Simulation summary

Q: What does r²SCAN on HSE06 geometries give for a Ti substitutional (Ti_{C}) in diamond (C) (charge +1, spin 1/2, about C1 symmetry, nucleus: C with 4 C at 1.48 to 1.57 Å, 2.68 Å from the atom with the most spin) (remark: in a test radical the isotropic part was over 25% off the all-electron value)?
A: The ¹³C isotropic hyperfine parameter a_iso is 7.08 MHz and the dipolar ¹³C hyperfine coupling constant T (A∥ = a_iso + 2T) is 0.55 MHz.

Q: What does PBEsol on HSE06 geometries give for the P–Sc complex (P_{C}–Sc_{Si}) in 4H-SiC (4H polytype, charge +1, spin 1/2, on the quasi-cubic site of C and the quasi-cubic site of Si, about Cs symmetry, nucleus: C with 4 Si at 1.87 to 1.90 Å, 2.77 Å from the atom with the most spin, mean of 2 alike)?
A: The ¹³C isotropic hyperfine parameter a_iso is 10.6 MHz, the dipolar ¹³C hyperfine coupling constant T (A∥ = a_iso + 2T) is 6.97 MHz and the site spin magnetisation (Voronoi-cell integration) is 0.065 electrons.